DFT results

| formula | system | functional | remark | average interatomic distance in the bonds that stretch [Å] |
|---|---|---|---|---|
| (101) surface of α-cristobalite SiO2 with 4.9 Q³ silanols/nm² | band of the Si-O stretch of O bonded to Hf and Si (mixed with the Hf-O stretch of O bonded to Hf and Si; one mode per cell) at the reacting site after the step O-HfCl3* + H2 → O-HfHCl2* + HCl (earlier: HfCl4 binds at O-H and loses Cl as HCl), in-plane cell area of 1.6 nm² | rev-vdW-DF2 | the product may have lower forms | 1.629 |